Crystal & System & Method & Remark & Result \\
\hline
an O vacancy with added S near the interface of Al2O3 on As-terminated In0.5Ga0.5As(001) & 1.0 Å into the amorphous Al2O3 from interface 1, the upper As-terminated (001) face of In0.5Ga0.5As against Al2O3 & hybrid DFT (HSE06) & one site in one model; includes a wider rearrangement of the stack; not checked against measurements & passivation reaction energy (negative if exothermic) exchanging atoms with orthorhombic S8 (Fermi level at mid-gap of In0.5Ga0.5As) -1.23 eV; passivation reaction energy (negative if exothermic) from H2S, releasing H2 (Fermi level at mid-gap of In0.5Ga0.5As) -0.80 eV \\
defect complex of an oxygen vacancy and an added sulfur atom near the a-SiO$_{2}$/a-InGaZnO$_{4}$ heterointerface & in the amorphous InGaZnO$_{4}$, 0.7 Å away from interface 2 & HISS & one site in one model; a lower structure may be missing; not checked against measurements & passivation energy referenced to crystalline orthorhombic S$_{8}$, negative when exothermic, with E$_{F}$ at mid-gap of amorphous InGaZnO$_{4}$ 0.78 eV; ΔE$_{rxn}$ for passivation from H$_{2}$S releasing H$_{2}$ (exothermic negative), at mid-gap E$_{F}$ of amorphous InGaZnO$_{4}$ 1.27 eV \\